- tetragonal ScCu3Ba2O6 (P4/mmm): r²SCAN formation enthalpy -2.1 eV/atom
- Pm4SmN5 (I4): r²SCAN formation enthalpy -1.7 eV/atom
- monoclinic Co(NH3)6(SeCN)Cl2 (C2/m): r2SCAN+rVV10 formation enthalpy -0.5 eV/atom
- hexagonal Ag3Y7 (P6_3mc): r²SCAN formation enthalpy -0.2 eV/atom
- NaCdCl3 (R-3): r2SCAN+rVV10 formation enthalpy -1.7 eV/atom
- Rb2Na2HgAs2 (R-3m): r2SCAN+rVV10 formation enthalpy -0.5 eV/atom
- orthorhombic Zn3Rh4V (Pmmm): r²SCAN formation enthalpy -0.5 eV/atom
- monoclinic NpTl3Sb2Se6 (C2/m): r2SCAN+rVV10 formation enthalpy -0.7 eV/atom
- orthorhombic Co5Fe (Cmmm): r²SCAN formation enthalpy 0.0 eV/atom
- tetragonal Ni4ZrSi2 (P4_2/mnm): r²SCAN formation enthalpy -0.7 eV/atom
- tetragonal Pt12TiSc3 (P4/mmm): r²SCAN formation enthalpy -1.1 eV/atom
- tetragonal PtIr9Rh2 (P4/mmm): r²SCAN formation enthalpy 0.0 eV/atom